Calculations on interstitial H near the a-Al₂O₃/a-SiO₂ interface (distance to interface 2 = 1.5 Å, in a-SiO₂, CN(O) = 1 at q = +1, CN(Al) = 1 at q = -1, EF - E_VBM(a-Al₂O₃) = 0, μ referenced to H₂ molecules) with HISS (remark: one site in one model; the H stays a proton, with its electrons on the stack's own atoms; not checked against measurements) yield a defect formation energy in charge state 0 of 2.11 eV.
With r2SCAN-D4 on a saddle from the learned potential OrbMol-v2, we obtain for the gas-phase reaction between SiH₃N(CH₃)₂ and atomic Cl yielding SiH₂N(CH₃)₂ and HCl by abstraction (remark: not checked against measurements; DFT didn't confirm this saddle) an electronic energy of the doublet transition state relative to the separated reactants of -2.6 kJ/mol.
With r2SCAN+rVV10, we obtain for substrate-free 1L 2H-MoTe₂ with one O adatom (remark: the same atoms are lower as another defect; not checked against measurements) an E_f(q = 0), O₂ gas reference of 0.08 eV.
With HSE06 (relaxed in HSE06) + transition-state theory with r2SCAN prefactors, we obtain for H interstitial in amorphous Ga-Zn-O (Ga:Zn = 1:2) (average over sites) (remark: a learned potential made the glass; not checked against measurements; in r2SCAN it would probably ionise first at some sites) a log10 k_hop(100 °C) in s⁻¹, minimum-Ea H migration between metal cations, defect charge -1 of 2.2, a log10 k_hop(250 °C) in s⁻¹, minimum-Ea H migration between metal cations, defect charge -1 of 5.3 and a log10 k_hop(400 °C) in s⁻¹, minimum-Ea H migration between metal cations, defect charge -1 of 7.1.
With harmonic transition-state theory on RPBE//rev-vdW-DF2, we obtain for the AlH₃ + NiCl₂ → AlH₃Cl + NiCl reaction with all species adsorbed on Al/Ni-terminated NiAl(110) (remark: the saddle has no imaginary mode on a rigid slab; close to its periodic image, so may depend on the cell's size; the saddle is only one stage's, and another may be higher; DFT didn't follow the whole path) a lg(kf/s⁻¹) at 200 °C, site-normalised, unit coverages of 10.2, a lg(kf/s⁻¹) at 300 °C, site-normalised, unit coverages of 10.8, a lg(kf/s⁻¹) at 400 °C, site-normalised, unit coverages of 11.1 and a log10 of the reverse rate constant in s⁻¹ at 300 °C, per site at unit coverages of 6.1.
With LDA, we obtain for polar orthorhombic (Pca21) ZrO₂ with N on 3.12% of the anion sites and compensating vacancies on 1.56% of the O sites ((111) thin film biaxially strained by -2%, Zr₃₂O₆₁N₂ simulation cell, single-domain state, x_1 along the long axis, x_3 along P measured from fluorite) (remark: not checked against measurements) an effective thin-film piezoelectric coefficient d33,f (substrate-clamped, along the surface normal) of -2.92 pm/V.
Calculations on a Crᵢ center in 2H-WSe₂ with DD-RSH-CAM (remark: a lower state may be missing; a less sure level; a charge may not be stable; this method missed its lab check on levels) yield a zero-phonon line energy E_ZPL for capture of an electron by the defect with charge +2 of 1.26 eV, a relaxation energy for electron capture in charge state +2 of 0.06 eV, a luminescence band maximum for radiative capture of an electron by the defect with charge +2 of 1.20 eV and a full width at half maximum of the emission band at 300 K for electron capture at charge +2 of 0.13 eV.
With HSE06 on r2SCAN geometries, we obtain for the recoil ejection of Br from the surface of initially bare monoclinic HfO2(-111), then modified (O replaced by 2 Br: 0.8 per nm²) (Br knocked outward at 0° to the surface normal, starting 0.20 Å below the highest atom, 2 Br-Hf bonds to the substrate, 1.31 nm² supercell at 0 K) (remark: not checked against measurements) an unrelaxed removal energy of neutral Br (all atoms fixed) of 5.00 eV.
Calculations on a slab model of the monoclinic ZrO₂ (001) surface (P21/c, free-standing, 5 cation layers) (nothing adsorbed on either face) with PBEsol on r2SCAN+rVV10 geometries (remark: not checked against measurements) yield a surface energy σ (mean of both faces) of 1.54 J/m², an energy with respect to the bulk monoclinic (P21/c) phase of 516.3 meV per cation and a magnitude of the vacuum potential step across the slab of 0.02 eV.
Calculations on the surface dissociation step SiI₃* + * → SiI₂* + I* on Ni/Si-terminated NiSi(111) with r2SCAN+rVV10//rev-vdW-DF2 (remark: the same calculation in rev-vdW-DF2 missed its lab check) yield an activation energy from the adsorbed reactant of 0.05 eV.
With optB88-vdW//rev-vdW-DF2, we obtain for AlBrCl₂ adsorbed on the (110) facet of Al₃Ta with Al as the terminating layer (remark: the same calculation in rev-vdW-DF2 missed its lab check on binding energies) a ΔG of adsorption at 200 °C and a pressure of 10 Pa, harmonic adsorbate model of -1.02 eV, a ΔG of adsorption at 300 °C and a pressure of 10 Pa, harmonic adsorbate model of -0.75 eV and a ΔG of adsorption at 400 °C and a pressure of 10 Pa, harmonic adsorbate model of -0.49 eV.
With harmonic transition-state theory on rev-vdW-DF2, we obtain for the reaction MoO₂Cl₂* + Al* → MoO₂Cl* + AlCl* on the Mo(110) surface (remark: this method missed its lab check on barriers; the barrier may be too low, as DFT didn't follow the whole path) a lg(kf/s⁻¹) at 200 °C, site-normalised, unit coverages of 4.7, a lg(kf/s⁻¹) at 300 °C, site-normalised, unit coverages of 6.1, a lg(kf/s⁻¹) at 400 °C, site-normalised, unit coverages of 7.1 and a log10 of the reverse rate constant in s⁻¹ at 300 °C, per site at unit coverages of 5.0.
Calculations on an O atom (bonded to 1 In, 2 Ga and 1 Zn; 2.69 Å from the defect) at interstitial H (charge -1; as H on metal; nearest metals Ga at 1.6 Å, Ga at 2.5 Å, In at 2.7 Å, Ga at 2.9 Å and Ga at 3.4 Å) in amorphous phase of In-Ga-Zn-O with 1:4:1 cation stoichiometry with HSE06 on r2SCAN geometries (remark: such values missed their lab check; a learned potential made the glass; usually not the lowest form at this charge) yield a ¹⁷O QCC (C_Q) of 5.24 MHz.
With transition-state theory on rev-vdW-DF2//r2SCAN+rVV10 (no better than guessing on published processes), we obtain for the initial uptake of tetrakis(ethylmethylamido)hafnium after the inhibitor acetylacetone (enol) (100 Pa; a full layer wherever it stays) on clean W(110) vs. a-Si₃N₄, σ(NH₂) = 4.3 nm⁻², σ(NH) = 4.3 nm⁻² (precursor pressure of 10 Pa) (remark: this method missed its lab check on sticking probabilities; first steps on ideal surfaces, not a film's selectivity; one patch of a glass that a learned potential made; the slab has a lower form; this approach missed its lab check on selectivity) a log10 of the uptake rate ratio of W(110) to Si₃N₄ at 150 °C of -24.3, a log10 of the uptake rate ratio of W(110) to Si₃N₄ at 250 °C of -20.1 and a log10 of the uptake rate ratio of W(110) to Si₃N₄ at 350 °C of -17.2.
With harmonic transition-state theory on r2SCAN+rVV10//rev-vdW-DF2, we obtain for the reaction BHOH* → BH* + OH* on Ru(0001) (remark: the same calculation in rev-vdW-DF2 missed its lab check on barriers) a log10 of the reverse rate constant in s⁻¹ at 300 °C, per site at unit coverages of 5.6.
Calculations on HF on θ-TaN(0001) with a full NH layer in place of the next N layer (molecularly adsorbed at 1.12 per nm²) with vdW-DF2 (remark: not checked against measurements; an idealized termination) yield a ΔE_ads (negative means binding) of -0.32 eV.
Calculations on adsorbed AlF₂I on Al/Rh-terminated RhAl(110) with rev-vdW-DF2 (remark: a pose with a barely broken bond is lower; some starts fell apart, so it may be short-lived) yield a vibrational zero-point energy change accompanying adsorption of 0.02 eV, a net charge of the adsorbed species by Bader analysis of -0.39 e, a change in work function due to adsorption of one adsorbate per 1.01 nm² of 0.49 eV and a largest harmonic frequency of the adsorbed species of 509 cm^-1.
With r2SCAN+rVV10, we obtain for a surface Rh atom (bonded to 9 Rh, and to 2 Si of the adsorbate; 0.2 Å above the adsorbate-free surface's top heavy atom) beside reacted Si2Cl6 (split into 2 × Cl2Si (on Rh) and 2 × Cl (on Rh)) on adsorbate-free Rh(111) (adsorbate coverage of 1.01 per nm²) (remark: other products may be lower) a smallest bond length d(Rh–Rh) of 2.70 angstrom, a longest Rh–Rh bond length of 2.83 angstrom and a r(Rh_surf–Si_ads) of 2.28 angstrom.
Calculations on the reaction Si-H + HCl → Si-Cl + H2 of one molecule with one Si-H bond in hydrogenated amorphous SiC with 42 atomic percent hydrogen (simulated as Si₄₀C₄₄H₆₀) (at one 1.51 Å bond picked as typical, with the attacked Si bonded to 1 H and 3 C, and the leaving H to 1 Si, in the product) with r2SCAN+rVV10 (remark: the glass is a bond-switching model) yield a net Bader charge of the silicon atom under attack of 2.79 e and an atoms-in-molecules (AIM) net charge of the molecule's chlorine of -0.77 e.
With ωB97M-V//ωB97X-D3(BJ), we obtain for the gas-phase EI fragmentation ZnCl(O₂CH) + e⁻ → [Zn(O₂CH)]⁺ + Cl + 2e⁻ (remark: not checked against measurements) a thermochemical threshold Eth(0 K) of 12.66 eV.
With ωB97X-D3(BJ), we obtain for the TS of the ligand exchange IrCl(CO)₃(g) + Zn(C₂H₅)₂(g) → Ir(C₂H₅)(CO)₃(g) + Zn(C₂H₅)Cl(g) (singlet-state reaction) a Zn-Cl distance (forming bond) of 2.77 angstrom and a Mayer bond index for the forming Zn-Cl bond of 0.21.
With rev-vdW-DF2, we obtain for the band of the symmetric C-H stretch of CH3 bonded to Si (9 modes per cell) on CH₃-functionalized Si(111) surface with one group bonded to each top-layer Si (lateral cell size 1.2 nm²) an average bond length for the stretching mode of 1.101 angstrom.
Calculations on a Ti atom (bonded to 6 N at 2.07 to 2.16 Å; 2.3 Å into the electrode from the electrode's outer plane) in a stack of amorphous HfO2 between TiN(111) electrodes with 5.2 more O per nm² with LAK ΔSCF on r2SCAN geometries (remark: atoms' shifts narrowly missed their lab check; one small model of the interface; the stack has a lower, rebuilt form) yield a Ti 2p3/2 BE (vs. EF, calibrated to one measured line) of 455.08 eV and a Ti 2p core-level shift relative to the mean binding energy inside the electrode of 0.01 eV.
Calculations on B on Se's site in GeAsSe (Pnna) with HSE06 yield a photoluminescence linewidth at 300 K for recombination of a valence-band hole with the defect in charge state -1 of 0.25 eV.
With B2GP-PLYP-D3(BJ)//ωB97X-D3(BJ), we obtain for ion-pair production in the gas phase (e + CF₃CH₂CH₃ → CF₃CH₂CH₂⁺ + H⁻ + e) (parent molecule: 1,1,1-trifluoropropane) (remark: not checked against measurements) a thermochemical threshold Eth(0 K) of 12.55 eV.
With HSE06-D3(BJ)//r2SCAN+rVV10 with a ωB97M-V cluster correction, we obtain for the reaction O-SiHCl2* + NH2 → O-SiCl2* + NH3 (hydrogen abstraction by a radical; following O-H* + SiHCl3 → O-SiHCl2* + HCl; the grafted Si is bonded to one O of the surface) on α-cristobalite SiO₂(101) at a hydroxyl coverage of 4.9 nm⁻² (one OH per silanol Si) (periodic cell with a 1.63 nm² cross section) (remark: not checked against measurements) a final-state energy with the by-product desorbed, referenced to the isolated reactants of -0.70 eV, a ΔE (separated reactants → adsorbed products, before desorption) of -0.77 eV and a gaseous product desorption energy of 0.07 eV.
Calculations on a Hf atom (bonded to 6 O at 2.01 to 2.14 Å; 1.6 Å into the orthorhombic HfO2 from the interface) in a stack of o-HfO₂(100) on a-Al₂O₃ with r2SCAN ΔSCF on HSE06 geometries (remark: atoms' shifts narrowly missed their lab check; one small model of the interface; the frozen core made Hf's shifts 21% too large in test molecules) yield a Hf 4f CLS (ref. mean BE inside o-HfO₂) of -0.29 eV.
Calculations on an O atom (neighbours Ga at 1.84 Å (which has 4 O), In at 2.06 Å (4 O), In at 2.22 Å (6 O); 2.46 Å from the defect) at an O vacancy (charge +2; the missing O was bonded to 2 In and 1 Ga; nearest metals Ga at 2.1 Å, In at 2.5 Å, In at 2.5 Å, Ga at 2.6 Å and Ga at 3.3 Å) in amorphous-phase InGaZnO₄ with r2SCAN ΔSCF (remark: not checked against measurements; a learned potential made the glass; without the cell's charged background, about 0.2 eV higher per unit of positive charge) yield an EB(O 1s) − ⟨EB(O 1s, defect-free film)⟩ of 0.32 eV.
With harmonic transition-state theory on optB88-vdW//rev-vdW-DF2, we obtain for the surface dissociation step TiF₃* + * → TiF₂* + F* on N/Ti-terminated TiN(100) (remark: the same calculation in rev-vdW-DF2 missed its lab check on barriers) a log10 of the forward rate constant in s⁻¹ at 200 °C of -1.7, a log10 of the forward rate constant in s⁻¹ at 300 °C of 0.8, a log10 of the forward rate constant in s⁻¹ at 400 °C of 2.5 and a log10 of the reverse rate constant in s⁻¹ at 300 °C, per site at unit coverages of 5.0.
With r2SCAN + spin-orbit coupling, we obtain for gamma-ZrH (P42/mmc) (r2SCAN structure) a ρ₀λ product along a (constant mean free path approximation) of 20.6 ×10⁻¹⁶ Ω m², a c-axis ρ₀λ figure of merit in the constant-mean-free-path approximation of 8.53 ×10⁻¹⁶ Ω m² and a ρλ (constant λ, from direction-averaged σ) of 14.0 ×10⁻¹⁶ Ω m².
With r2SCAN+rVV10, we obtain for polar orthorhombic (Pca2_1) HfO₂, Sn on 3.12% of cation sites, uncompensated O vacancies on 1.56% of O sites (fully relaxed Hf₃₁SnO₆₃ supercell, one special quasi-random structure) a cell volume normalized per cation site of 33.17 Å3 and an average anion off-centering along the polar direction, relative to the fluorite sites of 0.281 angstrom.
Calculations on gaseous Mo(NtBu)Me2⁻ (anion of: (tert-butylimido)dimethylmolybdenum) with ωB97M-V//ωB97X-D3(BJ) (remark: a ground state's spin is unsure) yield a spin multiplicity of the ground state of 2.